Calculated properties

- trigonal ordered Na0.5Li1.5CO3 in No. 164: HSE06 calculated band-gap energy 5.09 eV
- Ir2PdGa3 in P4/mmm: WC N(E) within ~0.2 eV of E_F 0.245 states/eV per atom
- In4Al4P3As5 in Cm, neutral As-on-Al antisite (next to 2 As and 2 P), 32-atom cell, from the pure elements: PBEsol ΔE_f 2.24 eV
- monoclinic YSc3Al4O12 in No. 6: PBEsol longitudinal acoustic velocity (polycrystalline average) 9.056 km s⁻¹, transverse sound velocity v_t of the polycrystalline aggregate 5.125 km s⁻¹, Debye temperature Θ_D from the average sound velocity 801.4 K
- rhombohedral SrIr2Zn in No. 166, nickel replacing iridium, 1-in-16 replacement: PBEsol unit cell dimension a 4.380 Å, c-axis length 16.02 Å, mean dopant-site bond length (CN = 7) 2.548 Å, lattice volume change on a per-atom basis -0.927 %
- monoclinic Sn3Se4 in No. 12: r2SCAN+rVV10 (remark: doubtful) average volume per atom 26.4 Å^3/atom
- hexagonal LaRhIn in No. 189: MS0 N(E) within ~0.2 eV of E_F 0.715 states/eV per atom
- triclinic La3Al2I2 in No. 2, neutral aluminum antisite on the iodine site (next to 1 I and 4 La), 28 atoms/cell: HSE06 N(E) within ~0.4 eV of E_F 0.465 states/eV per atom
- cubic stannic oxide (SnO2) in No. 227: TASK calculated band-gap energy 3.61 eV; vs expt.: SnO2 (rutile, P42/mnm): band gap = 3.7 eV
- Y5NiPb3 in P63/mcm: r2SCAN+rVV10 N(E) within ~0.4 eV of E_F 0.648 states/eV per atom
- trigonal Ge6SSe3Te2 in No. 156, neutral sulfur antisite on the selenium site (site 2 of 3), 36 atoms/cell: r²SCAN average outward displacement of the defect's nearest neighbors -0.038 Å, largest displacement of a host atom 0.079 Å
- tetragonal Cd2OSe in No. 122, (110) facet, thickness t = 7.9 Å: HSE06 surface energy γ 0.45 J/m2